{"formula": "gas-phase dissociation SiH2Et2 → SiH2Et + C2H5", "xc": "CCSD(T)//ωB97X-D3(BJ)", "remark": "not checked against measurements", "BDE(0 K) [eV]": 3.64}